Compound  Symmetry  System  Functional  Result
orthorhombic Ba2Cu3O5  Cmmm  -  r2SCAN+U  mass density 6.04 g/cc; energy above the convex hull of competing phases 31 meV per atom
trigonal ScZrBi2  P-3m1  -  r2SCAN+rVV10  formation energy from the elements -0.7 eV atom⁻¹
rhombohedral W2Mo2C3O2  R-3m  -  r2SCAN  formation energy from the elements -0.8 eV atom⁻¹
orthorhombic GaVSiO5  Pnma  -  HSE06  calculated smallest direct gap 3.39 eV
hexagonal CaAgP  P63/mmc  -  PBEsol  magnetization M 0.0 μ_B/atom
monoclinic CaMnP4O12  C2/c  -  r2SCAN+U  bulk modulus 50 GPa
orthorhombic ZrSF2  Pmma  -  r2SCAN  formation energy from the elements -3.1 eV atom⁻¹
tetragonal BaSrScO3Cl  P-421m  Zr_Sc defect  r2SCAN, against HSE06's band edges  dopant donor ionisation energy from the conduction-band edge 0.62 eV; deepest defect level measured from the nearest band edge 0.62 eV